First-principles data

1. trigonal SrSn2Te3 [P-3m1]: PET-OMAD-S (machine-learned potential) average volume per atom 33.2 Å3/atom
2. monoclinic NaHBrI [Pm]: r²SCAN average volume per atom 31.5 Å3/atom
3. tetragonal Cs2GeF2Cl4 [I4/mmm], +2% (001) biaxial strain: r²SCAN (remark: without LO-TO splitting) highest optical phonon frequency at Γ 605 cm^-1
4. Hf4IrAg [P4/mmm]: HSEsol average volume per atom 19.3 Å3/atom
5. tetragonal K2Mg2AsSb [P4mm]: r²SCAN (remark: without LO-TO splitting) highest optical phonon frequency at Γ 284 cm^-1
6. Nb3Sb [Pm-3n], at 4 GPa: GGA-PBEsol bulk modulus K 206 GPa
7. cubic Cu2As [Fm-3m], with the lattice vectors of Rh2As: HSE electronic DOS in a window of about ±0.2 eV centered on the Fermi energy 0.322 states/eV per atom, mean Fermi velocity ⟨v_F⟩ 9.687 10⁵ m/s
8. tetragonal RbMgP [P4/nmm]: HSE calculated direct gap E_g,dir 2.378 eV
9. BaAuNiGa [R3m]: GGA-PBEsol frequency of the lowest Γ-point optical mode (negative values denote imaginary frequencies) 37.73 cm^-1
10. monoclinic GaB4As5 [Cm]: PET-MAD-S 1.6 (machine-learned potential) average volume per atom 15.2 Å3/atom
11. TiCu2Al [P4/mmm]: PBEsol+SOC electronic DOS in a window of about ±0.2 eV centered on the Fermi energy 0.834 states/eV per atom, mean Fermi velocity ⟨v_F⟩ 3.224 10⁵ m/s
12. tetragonal Mg4ZnO5 [I4/m]: PET-MAD-S 1.6 (machine-learned potential) G_H 121.5 GPa, isotropic Young's modulus in the Voigt–Reuss–Hill (VRH) scheme 291.8 GPa, elastic tensor component C11 303.0 GPa, elastic tensor component C12 81.49 GPa, elastic tensor component C13 99.12 GPa, elastic tensor component C33 297.3 GPa